{"formula": "KNaCs2Se2", "sg": "P4mm", "xc": "PBEsol", "mean electron effective mass [m_e]": 0.34}